Compound	Space group	Case	Theory	Remark	Result	expt.
SnSeTe	-	iron on the tin site (Fe_Sn) in a sheet, 1 out of 8	r2SCAN+rVV10	-	calculated max. energy gap near E_F 0.243 eV; calculated energy of the lowest unoccupied state relative to the highest occupied state 0.000 eV	-
Hg2Mg7ZnSe2Te8	Cm, #8	-	PBEsol	-	m_e* 0.09 m0	-
Hf2Sn2S7Se	Pm, #6	aluminum on the tin site (Al_Sn) (next to 4 S and 2 Se), 1 out of 4	PET-OMat-S (machine-learned potential)	doubtful: it includes the strain energy of another functional's geometry	substitution energy -0.7 eV	-
iron(II) niobate (FeNb2O6)	C2/m, #12	-	HSE06	-	max. atomic spin moment m_s 3.705 Bohr magnetons	FeNb2O6 (Pbcn): ordered moment = 3.87 μB (for Fe, 4.2 K)
La-Ir-Ga compound LaIr2Ga2	P4/nmm, #129	(100)-oriented surface, 8.5 Å thick film	MS-PBEl	-	calculated bandgap energy 0.0 eV	-
potassium hexafluoropalladate(IV) (K2PdF6)	P-3m1, #164	nickel on the palladium site (Ni_Pd), 1 out of 6	r2SCAN	-	substitution energy -1.3 eV	-
PtS	P42/m	Ta substituting for Pt (site 1 of 3), 1 in 16	BLYP	doubtful: it includes the strain energy of another functional's geometry	substitution energy 0.5 eV	-
ZrSnSe4 (zirconium tin selenide)	Cmc21, #36	-	r2SCAN+D3(BJ)	-	calculated direct gap E_g,dir 0.719 eV	-